ordered Sn0.3Ge0.1Si0.6 (No. 8), neutral V(Si) (site 4 of 6), 30-atom supercell, elemental reference states
functional: AM05
remark: doubtful: it includes the strain energy of another functional's geometry
formation enthalpy: 1.31 eV

scandium platinum telluride (Sc6PtTe2) (No. 157), neutral N(i), 27-atom supercell, elemental reference states
functional: PBEsol
formation enthalpy: -2.09 eV

ruthenium platinum nickel germanide (RuPt4NiGe4) (No. 38), neutral V(Ge) (next to 1 Ni and 6 Pt), 30-atom supercell, elemental reference states
functional: SevenNet-0 (machine-learned potential)
formation enthalpy: 1.63 eV

intermetallic IrRh2Al3 (No. 123), neutral V(Ir), 24-atom supercell, elemental reference states
functional: MACE-MPA-0 (machine-learned potential)
formation enthalpy: 1.75 eV

intermetallic Y2AgSn (No. 123), neutral V(Sn), 32-atom supercell, elemental reference states
functional: PBEsol
formation enthalpy: 2.39 eV

lanthanum rhodium cobalt boride (La2Rh3Co2B4) (No. 69), neutral Rh(La), 33-atom supercell, elemental reference states
functional: WC
remark: doubtful: it includes the strain energy of another functional's geometry
formation enthalpy: 2.08 eV

titanium niobium molybdenum carbide (Ti4NbMo3C4) (No. 160), neutral H(i), 24-atom supercell, elemental reference states
functional: r2SCAN
formation enthalpy: -0.72 eV

TiPt4S3Se7 (P3m1), neutral Se vacancy (site 1 of 7), 45-atom cell, from the pure elements
functional: MACE-MPA-0 (machine-learned potential)
remark: doubtful: it includes the strain energy of another functional's geometry
formation enthalpy: 1.38 eV